Calculated properties

| formula | space group | case | functional | remark | result |
|---|---|---|---|---|---|
| AuInSn | F-43m | Zn substituting for In, 1 in 8 | SG4 | doubtful: it includes the strain energy of another functional's geometry | substitution energy E$_{sub}$ 0.13 eV |
| tetragonal La-Pd-Al compound LaPd$_5$Al$_2$ | No. 139 | - | PET-MAD-S 1.6 (machine-learned potential) | - | atomic volume 16.5 Å3/atom |
| rhombohedral Sr-Au-Cu-Ga compound SrAu$_4$CuGa$_2$ | No. 166 | Cd$_{\mathrm{Cu}}$, 1 in 4 | DFT-PBEsol | - | substitution energy E$_{sub}$ 0.04 eV |
| tetragonal Br1 I1 K1 Rb1(110) surface | No. 123 | 6.9 Å film | DFT (LDA) | doubtful: it includes the strain energy of another functional's geometry | specific surface energy 0.15 J m⁻² |
| orthorhombic Ag3 Br1 I2 | No. 44 | - | PET-OMAD-S (machine-learned potential) | - | atomic volume 32.1 Å3/atom |
| monoclinic I2 S2 Zr1 | No. 12 | two-dimensional (2D) nanosheet, 4 layers | HISS+SOC | - | electron affinity (EA) 4.32 eV |
| orthorhombic Au-Ag-Zn compound Au$_5$Ag$_6$Zn | No. 71 | - | r²SCAN+D4 | - | average DOS within approximately ±0.4 eV of the Fermi level 0.259 states/eV per atom |
| SrSiO3 | R-3m | - | TASK | - | hole effective mass (harmonic mean over directions) 1.426 m_0 |
| trigonal rubidium magnesium rhodium chloride (RbMgRhCl$_6$) | No. 149 | - | DFT-PBEsol | doubtful | effective mass of electrons 5.89 m_0 |
| trigonal Ti-Ru-Al compound TiRu$_3$Al$_2$ | No. 164 | - | DFT-PBEsol | - | ΔE$_f$ -0.70 eV/atom |
| AlB2-type ZrB2 | P6/mmm | Al substituting for B, 1 in 16 | MS1 | - | average DOS within approximately ±0.4 eV of the Fermi level 0.110 states/eV per atom |
| Cu2Ni4Pd | Cm | - | DFT-r2SCAN | - | mean interatomic distance between palladium and its 12 nearest neighbouring atoms 2.556 Å; mean interatomic distance between nickel and its 12 nearest neighbouring atoms 2.530 Å |